DFT results

With r²SCAN, we obtain for CaMnZr2N4 (space group No. 63) a formation enthalpy of -1.5 eV/atom.